Computed values

With HSE06, we obtain for the (010) surface of CuCo(PO4)2 (P21/m) (ending in O over O and CuCoP2O4, from the bulk band edges) an ionization potential of 9.2 eV.